Within vdW-DF, rhombohedral Cu3Ba2 (R-3m) is found to have a calculated band gap of 0.0 eV. Within LDA, tetragonal SnCo2Ti (P4/mmm) (-0.5% isotropic strain within the (001) plane) is found to have a calculated band gap of 0.0 eV. nitronium nitrate (nitric anhydride) (P = 0.5 GPa) was studied in DD-RSH-CAM, where its calculated band gap equals 6.0 eV. monoclinic GaAuOS (P2_1/c) was studied in LDA+U, where its calculated band gap equals 1.6 eV.